20 µm of 3C-BP, doped to 2e15 cm⁻³ by PBE bands corrected to HSE06 with PBE electron-phonon scattering, in an energy-diffusion equation => electric field at α_n = 10⁴ cm⁻¹ 0.963 MV/cm